Simulation summary

half-Heusler BiNiEr (#216) / r2SCAN+rVV10 (remark: 4f levels left out) / calculated E_g 0.27 eV
CdZnTe2 (I-42d) / HSE06 / calculated E_g 1.79 eV
intermetallic SrCdBi2 (#139) / r2SCAN / calculated E_g 0.00 eV
ordered Ga0.5Al0.5Sb (#160) / DD-RSH-CAM with spin-orbit coupling / calculated E_g 0.94 eV
ScIn3S6 (R3) / DD-r2SCANH with spin-orbit coupling / calculated E_g 2.59 eV
AgCd2AlSe4 (I-42m) / an optimally tuned hybrid with spin-orbit coupling / calculated E_g 2.30 eV
Sr3Sn2O7 (Cmc21) / r2SCANh / calculated E_g 4.11 eV
IrF4 (Fdd2) / r2SCAN / calculated E_g 0.36 eV